clean Ru(0001), reaction Si(OH)(OtBu)3 → C12H27O4Si* + H* (by O-H scission; Si(OH)(OtBu)3 = tris(tert-butoxy)(hydroxy)silane) at a full inhibitor layer of butanethiol (bound by BuSH → C4H9S* + ½ H2; 5.7 per nm²), less one molecule per cell,, supercell area 1.57 nm², p_gas = 10 Pa
functional: transition-state theory on r2SCAN+rVV10
remark: not checked against measurements; a structure isn't fully relaxed; a surface atom is drawn up, over an unknown barrier; from a constrained structure, not a true saddle; the final products' energy is unknown; the inhibitors move aside, over an unknown barrier; with estimated vibrations
log10(net TOF / s⁻¹) at 150 °C, without competing reactions: -65.7
log10(net TOF / s⁻¹) at 250 °C, without competing reactions: -53.6
log10(net TOF / s⁻¹) at 350 °C, without competing reactions: -45.4